First-principles data

* SnGeSi₄ (space group I4̄m2, #119): HSE06 theoretical bandgap energy 0.81 eV
* CsSrSbBr6 (space group P312), (11-20) surface, 15.2 Å film: HSE12 (remark: doubtful: the cells may differ in a second way, such as a distortion that only some of them made, so their differences needn't come from the stated change) theoretical bandgap energy 3.76 eV
* Zr2N2O (space group I4/mmm): HISS theoretical bandgap energy 3.34 eV
* ZrPtPd2 (space group P4/mmm): optB88-vdW theoretical bandgap energy 0.00 eV